Calculated properties

r²SCAN run on LuSbO₄ (I4₁/a, tetragonal) (remark: doubtful: two programs disagree under PBEsol) finished: min. optical phonon freq. at Γ (imag. as negative) = 67.22 1/cm
SevenNet-0 (machine-learned potential) run on Cd₃Mg₂Se₃Te₂ (R3m, rhombohedral), -2.4% uniaxial strain along [0001] finished: min. optical phonon freq. at Γ (imag. as negative) = 22.81 1/cm
rVV10 run on PtS₂Cl₂ (C2/m, monoclinic) finished: min. optical phonon freq. at Γ (imag. as negative) = 95.37 1/cm
GGA-PBEsol run on barium gold phosphide Ba₂AuP (R3m, rhombohedral) finished: min. optical phonon freq. at Γ (imag. as negative) = 54.02 1/cm
PET-MAD-S 1.6+D3(BJ) (machine-learned potential) run on MgCd₄STe₄ (R3m, rhombohedral) finished: min. optical phonon freq. at Γ (imag. as negative) = 17.97 1/cm
GGA-PBEsol run on Sr-Ca-Cd compound SrCa₂Cd (P4mm, tetragonal) finished: min. optical phonon freq. at Γ (imag. as negative) = 76.97 1/cm, phonon resistivity ρph perpendicular to c at T = 300 K = 26.14 μΩ-cm, phonon-induced electrical resistivity in the c direction at 300 K = 22.98 μΩ-cm, EPC constant λ = 0.266, electronic mean free path at T = 300 K = 7.901 nm
r²SCAN run on Ni-Cu-Ga compound Ni₂CuGa (P4/mmm, tetragonal) finished: min. optical phonon freq. at Γ (imag. as negative) = 159.1 1/cm
Stillinger-Weber (force field) run on CdZn3Se4 (P-4m2), +0.75% biaxial strain in the (110) plane finished: min. optical phonon freq. at Γ (imag. as negative) = 62.81 1/cm
PET-MAD-S 1.6 (machine-learned potential) run on Pt-Cu-Li compound Pt₂CuLi (Fm3̄m, cubic) finished: min. optical phonon freq. at Γ (imag. as negative) = 110.8 1/cm
LDA run on copper hafnium phosphide Cu₂HfP₂ (P3̄m1, trigonal) finished: min. optical phonon freq. at Γ (imag. as negative) = 120.5 1/cm
PET-OMAD-S (machine-learned potential) run on CuAg₂SiTe₄ (I4̄2m, tetragonal), +3% uniaxial strain along [001], other dimensions held finished: min. optical phonon freq. at Γ (imag. as negative) = 45.46 1/cm
GGA-PBEsol run on Ag3BiSe4 (I-42m) finished: min. optical phonon freq. at Γ (imag. as negative) = 32.04 1/cm